First-principles data

[r²SCAN+D3(BJ)] HfSn2S5Se in P3m1, neutral sulfur-on-selenium antisite (SSe), simulation box of 36 atoms: average nearest-neighbor outward relaxation at the defect site = -0.021 angstrom, largest displacement of a host atom = 0.027 angstrom
[PBE] Al6C3N2 in R-3m, neutral vacant aluminum site (VAl) (next to 1 C and 3 N), simulation box of 33 atoms: average nearest-neighbor outward relaxation at the defect site = 0.147 angstrom, largest displacement of a host atom = 0.762 angstrom
[PBE] GaAl2N3 in Cmc2_1, neutral vacant nitrogen site (VN) (next to 4 Al), simulation box of 24 atoms: average nearest-neighbor outward relaxation at the defect site = -0.018 angstrom, largest displacement of a host atom = 0.046 angstrom
[PBE] GaAl2Sb3 in P3m1, neutral vacant antimony site (VSb) (next to 1 Al and 3 Ga), simulation box of 24 atoms: average nearest-neighbor outward relaxation at the defect site = -0.167 angstrom, largest displacement of a host atom = 0.759 angstrom
[r²SCAN+D3(BJ)] ordered MoS0.75Se1.25 in P3m1, neutral vacant sulfur site (VS) (site 1 of 3), simulation box of 36 atoms: average nearest-neighbor outward relaxation at the defect site = 0.014 angstrom, largest displacement of a host atom = 0.108 angstrom
[PBEsol] In2GaAs3 in P3m1, neutral arsenic-on-gallium antisite (AsGa), simulation box of 24 atoms: average nearest-neighbor outward relaxation at the defect site = 0.067 angstrom, largest displacement of a host atom = 0.113 angstrom
[PBEsol] ordered Ga0.5Al0.5Sb in Cm, neutral vacant gallium site (VGa), (11-20)-oriented, in-plane biaxial strain of -1%, supercell size 32 atoms: average nearest-neighbor outward relaxation at the defect site = -0.378 angstrom, largest displacement of a host atom = 0.413 angstrom
[PBEsol] ordered CdS0.5Se0.5 in P3m1, neutral vacant cadmium site (VCd) (site 3 of 6), simulation box of 36 atoms: average nearest-neighbor outward relaxation at the defect site = -0.230 angstrom, largest displacement of a host atom = 0.256 angstrom
[PBEsol] inverse spinel MgGa2O4 in Imma, neutral Mg vacancy, 28-atom cell: average nearest-neighbor outward relaxation at the defect site = 0.099 angstrom, largest displacement of a host atom = 0.131 angstrom
[PBEsol] AuMn in Pm-3m, neutral Au vacancy, 32-atom cell: average nearest-neighbor outward relaxation at the defect site = -0.077 angstrom, largest displacement of a host atom = 0.077 angstrom
[PBEsol] Hf2ZrTiSi4 in Pm, neutral Hf vacancy (site 1 of 2), 32-atom cell: average nearest-neighbor outward relaxation at the defect site = -0.069 angstrom, largest displacement of a host atom = 0.102 angstrom
[PBEsol] Ge2Si5 in Cm, neutral Si vacancy (site 3 of 10), 42-atom cell: average nearest-neighbor outward relaxation at the defect site = -0.533 angstrom, largest displacement of a host atom = 1.892 angstrom
[PBE] ringwoodite (magnesium orthosilicate), neutral vacant magnesium site (VMg), simulation box of 56 atoms: average nearest-neighbor outward relaxation at the defect site = 0.099 angstrom, largest displacement of a host atom = 0.146 angstrom
[PBE] MnZn3 in P4/mmm, neutral vacant zinc site (VZn) (site 2 of 2), simulation box of 32 atoms: average nearest-neighbor outward relaxation at the defect site = -0.039 angstrom, largest displacement of a host atom = 0.102 angstrom
[PBE] ordered W0.25Mo0.75N in P-6m2, neutral vacant molybdenum site (VMo) (site 2 of 2), simulation box of 32 atoms: average nearest-neighbor outward relaxation at the defect site = 0.003 angstrom, largest displacement of a host atom = 0.103 angstrom
[r2SCAN] Na3AgS2 in Ibam, neutral S-on-Ag antisite, 24-atom cell: average nearest-neighbor outward relaxation at the defect site = 0.208 angstrom, largest displacement of a host atom = 0.360 angstrom
[PBEsol] ordered Sn0.75Ge0.25O2 in Cmmm, neutral vacant tin site (VSn) (site 2 of 2), simulation box of 24 atoms: average nearest-neighbor outward relaxation at the defect site = 0.099 angstrom, largest displacement of a host atom = 0.158 angstrom
[PBEsol] ordered Si0.75Ge0.25O2 in C2, neutral vacant silicon site (VSi) (site 2 of 2), simulation box of 48 atoms: average nearest-neighbor outward relaxation at the defect site = -0.135 angstrom, largest displacement of a host atom = 0.631 angstrom
[PBEsol] Ta3Ni2Si in Fd-3m, neutral vacant tantalum site (VTa), simulation box of 24 atoms: average nearest-neighbor outward relaxation at the defect site = -0.031 angstrom, largest displacement of a host atom = 0.066 angstrom
[r2SCAN] HgCdSTe in P-4m2, neutral Hg vacancy, 32-atom cell: average nearest-neighbor outward relaxation at the defect site = -0.224 angstrom, largest displacement of a host atom = 0.953 angstrom
[PBE] Al2CS in R3m, neutral vacant aluminum site (VAl) (3-fold site), biaxially strained by -2% in the (0001) plane (ordered-cell indices), supercell of 28 atoms: average nearest-neighbor outward relaxation at the defect site = 0.240 angstrom, largest displacement of a host atom = 0.242 angstrom
[r2SCAN] SrCaSi in Pnma, neutral Si vacancy, 24-atom cell: average nearest-neighbor outward relaxation at the defect site = 0.056 angstrom, largest displacement of a host atom = 0.164 angstrom
[PBEsol] GeSi8C3 in P3m1, neutral germanium-on-silicon antisite (GeSi) (site 5 of 8), simulation box of 36 atoms: average nearest-neighbor outward relaxation at the defect site = 0.104 angstrom, largest displacement of a host atom = 0.105 angstrom
[r2SCAN] BaI2 (barium iodide) in P31m, neutral vacant iodine site (VI) (11-fold site), simulation box of 27 atoms: average nearest-neighbor outward relaxation at the defect site = -0.024 angstrom, largest displacement of a host atom = 0.183 angstrom